Formula, System, Method, Remark, Vertical ionisation energy (VIE) [eV], Adiabatic ionization potential [eV], VEA [eV], EA_ad [eV], Anion vertical detachment energy [eV]
gaseous Al(SiH3)3, name: tris(silyl)aluminium, ωB97M-V//ωB97X-D3(BJ), not checked against measurements, 9.13, 8.28, 1.12, 1.45, 2.03